r2SCAN+rVV10 gives Nb3Pt(100) [Pm-3n] on top of AuZn(100) [Pm-3m] a work of separation of 3.68 J/m², a shortest distance across of 2.68 Å and a contact potential of -0.65 eV.
r2SCAN+rVV10 predicts that titanium diantimonide (101) [I4/mcm] on top of indium antimonide (110) [F-43m] (remark: this method failed a lab check: work of separation) has a work of separation of 0.88 J/m².